DFT results

formula	system	functional	remark	result
W(110) (clean surface)	reaction Mo(NtBu)2(NMe2)2 → Mo(NtBu)2(NMe2)* + NMe2* (Mo(NtBu)2(NMe2)2 = bis(tert-butylimido)bis(dimethylamido)molybdenum) at a full inhibitor layer of aniline (bound by aniline → C6H6N* + ½ H2; 2.7 per nm²), 1.48 nm² supercell, gas pressure 10 Pa	transition-state theory on optB88-vdW//r2SCAN+rVV10	not checked against measurements; with estimated vibrations	log10 of the site-normalized net reaction rate in s⁻¹ at 150 °C, with competing channels neglected -21.6; log10 of the site-normalized net reaction rate in s⁻¹ at 250 °C, with competing channels neglected -18.7; log10 of the site-normalized net reaction rate in s⁻¹ at 350 °C, with competing channels neglected -16.8
bare WC(0001) with W termination	reaction Ru(EtCp)2 → C14H17Ru* + H* (by C-H scission; Ru(EtCp)2 = bis(ethylcyclopentadienyl)ruthenium) at a full inhibitor layer of (dimethylamino)trimethylsilane (bound by SiMe3(NMe2) → SiC4H12N* + CH3*; 1.1 per nm²), in-plane cell area 0.88 nm²	r2SCAN+rVV10	not checked against measurements; an unconfirmed saddle	ETS relative to the separated reactants -0.13 eV; inhibitor-induced shift in transition-state energy (inhibited minus uninhibited surface, each at its best site) 2.53 eV
clean TiN(100)	reaction C8H17S* + H2 → OctSH + H* at a full inhibitor layer of 1-octanethiol (bound by OctSH → C8H17S* + ½ H2; 5.6 per nm²), 1.78 nm² supercell, gas pressure 10 Pa	transition-state theory on r2SCAN+rVV10	this method missed its lab check on layers' densities and losses; a higher saddle may lie on the way	log10 of the site-normalized net reaction rate in s⁻¹ at 150 °C, with competing channels neglected -18.9; log10 of the site-normalized net reaction rate in s⁻¹ at 250 °C, with competing channels neglected -13.2; log10 of the site-normalized net reaction rate in s⁻¹ at 350 °C, with competing channels neglected -9.4; log10 of the site-normalized net reaction rate in s⁻¹ at 450 °C, with competing channels neglected -6.6
AlN(0001), with NH2 on three in four of the top Al atoms and NH3 on the rest, carrying the product of Mo(MeCp)(CO)2(NO) → Mo(MeCp)(CO)(NO)* + CO	reaction Mo(MeCp)(CO)(NO)* + H2 → MoH(CO)(NO)* + MeCpH, in-plane cell area 1.00 nm²	r2SCAN+rVV10	not checked against measurements; the polar slab has an unscreened field; the reference surface relaxed to a lower form	ETS relative to the separated reactants 1.27 eV; net reaction energy with reactants and products at infinite separation 1.75 eV
aminated m-HfO2(001) (3.8 μ-NH2 and 3.8 μ-OH per nm²)	reaction MoO2Cl2 → MoO2Cl(H)* + Cl* (addition of the surface's O-H to its oxo ligand, with what it took from the surface in brackets, in which further bonds part too), in-plane cell area 1.06 nm²	optB88-vdW//r2SCAN+rVV10	r2SCAN+rVV10 missed its lab check on barriers; a lower path may exist; the saddle may be that of another motion; the slab has a lower form	surface reaction barrier starting from the adsorbed state 1.09 eV; ETS relative to the separated reactants -0.59 eV
wurtzite CoO(0001) with 5.7 bridging OH per nm² (a model of cobalt's native oxide), carrying the product of MoOF4 → MoOF3* + F*	reaction MoOF3* + H2 → MoHF3(OH)*, 1.40 nm² supercell, gas pressure 10 Pa	transition-state theory on rev-vdW-DF2//r2SCAN+rVV10	not checked against measurements; the precursor's own reaction is doubtful; the product can fall back, so it assumes a further step that takes 1 s; this method nearly closes the oxide's gap; with estimated vibrations	log10 of the site-normalized net reaction rate in s⁻¹ at 150 °C, with competing channels neglected -21.6; log10 of the site-normalized net reaction rate in s⁻¹ at 250 °C, with competing channels neglected -19.5; log10 of the site-normalized net reaction rate in s⁻¹ at 350 °C, with competing channels neglected -18.1; log10 of the site-normalized net reaction rate in s⁻¹ at 450 °C, with competing channels neglected -17.1
amorphous Ta2O5 with 4.7 OH per nm², carrying the product of O-H* + MoOF4 → O-MoOF3* + HF	reaction MoOF3* + H2 → MoHF3(OH)*, 1.27 nm² supercell, gas pressure 10 Pa	transition-state theory on HSE06-D3(BJ)//r2SCAN+rVV10	not checked against measurements; one patch of a glass that a learned potential made; the precursor's own reaction is doubtful; the product can fall back, so it assumes a further step that takes 1 s; the slab has a lower form; with estimated vibrations	log10 of the site-normalized net reaction rate in s⁻¹ at 150 °C, with competing channels neglected -25.1; log10 of the site-normalized net reaction rate in s⁻¹ at 250 °C, with competing channels neglected -21.5; log10 of the site-normalized net reaction rate in s⁻¹ at 350 °C, with competing channels neglected -19.7; log10 of the site-normalized net reaction rate in s⁻¹ at 450 °C, with competing channels neglected -18.4
bare Cu(111)	reaction [C2H3O2]* + HfCp2Me2 → Me* + [C2H3O2]Hf(C5H5)2Me* (HfCp2Me2 = bis(cyclopentadienyl)dimethylhafnium) at a full inhibitor layer of acetic acid (bound by AcOH → C2H3O2* + ½ H2; 6.7 per nm²), less one molecule per cell,, 1.48 nm² cell, gas at 10 Pa	transition-state theory on r2SCAN+rVV10	not checked against measurements; from a constrained structure, not a true saddle; with estimated vibrations	Arrhenius activation energy at 250 °C, relative to the adsorbed state 0.46 eV; log10 A (s⁻¹), reaction from the adsorbed state, 250 °C 12.0; base-10 logarithm of the unimolecular rate constant from the adsorbed state in s⁻¹ at 250 °C 7.6; base-10 logarithm of the reverse rate coefficient in s⁻¹ at 250 °C -0.9; log10 of the forward rate per site in s⁻¹ at 250 °C, ignoring the reverse reaction -1.5